First-principles data

r²SCAN predicts that substitutional S on the C site in Sc<sub>3</sub>C<sub>2</sub> (P-3m1) (1 in 14) has a density of states within about 0.4 eV of the Fermi level of 0.386 states/eV per atom.

GGA-PBEsol predicts that Zr<sub>3</sub>IrRh<sub>2</sub>Zn<sub>3</sub> (P-62m) has a density of states within about 0.2 eV of the Fermi level of 0.783 states/eV per atom, a shear modulus (Hill average) of 45.47 GPa, a Young's modulus (Hill average) of 124.6 GPa, an elastic constant C11 of 240.8 GPa, an elastic constant C12 of 148.1 GPa and an elastic constant C13 of 141.8 GPa.

r2SCAN+rVV10 predicts that the Pb3SSeTe (100) surface (C2/m) (slab thickness = 6.5 Å) has an electron affinity of 4.34 eV.

r²SCAN predicts that the (110) surface plane of GdCuS<sub>2</sub> (P2<sub>1</sub>/c) (9.3 Å film) has a largest spin moment on one atom of 7.002 μB.